First-principles data

rev-vdW-DF2 predicts that Ge<sub>2</sub>In<sub>2</sub>O<sub>5</sub> (space group P-3m1) has an orientationally averaged effective hole mass (harmonic average) of 1.190 m₀.